crystal & space group & system & functional & result \\
\hline
DyMnSi & Pnma, #62 & - & r2SCAN & D$_{calc}$ 7.17 g/cm³; DOS(E$_F$) 0.73 per eV per atom \\
GaSiO3 & P-31m & (10-11) surface & r2SCAN & valence band maximum below the vacuum level 7.20 eV \\